Computed values

Crystal, Space group, System, Theory, Remark, Result
monoclinic ZnGaInO4, P2/m, "Zn–vacancy complex (Zn_Ga–V_Ga), with its cations ordered, net spin 3 μB at charge +1 and 2 μB at charge 0, in a metastable form at charge +1", HSE, the same atoms are lower as another defect; such values missed their lab check, emission width at 0 K (electron capture at charge +1) 0.48 eV
otherwise clean 2×2-reconstructed GaAs(111)A, -, "reaction H2(g) + Cl* → H* + HCl(g) (exchange with a surface group; the molecule's H atom bonds to the surface group's Cl atom, and the rest of the molecule stays on the surface) at a surface Ga atom, a neighbouring As bears H, 1.66 nm² cell", r2SCAN+rVV10, not checked against measurements, "adsorption energy before reaction (negative if bound) -0.08 eV; reaction energy (from the separated reactants to the separated products) 1.21 eV; reaction energy (from the separated reactants to the adsorbed products, before desorption) 0.83 eV; desorption energy of the gaseous product 0.37 eV"
initially clean rutile SnO2(110) with 4.7 O atoms per nm² each replaced by 2 F atoms, -, "removal of one surface atom as SnF4(g), 1.29 nm² cell", r2SCAN+rVV10, not checked against measurements; an upper bound; sensitive to the slab's thickness, "removal energy (at the easiest site found, with any ligands taken from the surface) 7.23 eV"
C diffusion along the Σ17 (410)[001] symmetric tilt grain boundary in fcc Cu, -, -, r²SCAN, this method missed its lab check, migration barrier of the interstitial C (along [001]) 0.70 eV; migration barrier of the interstitial C (along [1-40]) 1.48 eV